formula, space group, case, functional, energy of mixing [meV per atom], interaction parameter Ω [eV per shared site], crystallographic density Dx [g/cm3], relative volume of mixing ΔV_mix/V_Vegard [%]
Cu2Cd0.667Zn0.333GeSe4, #121, randomly substituted solid solution, r²SCAN, 1.5, 0.054, 5.61, 0.0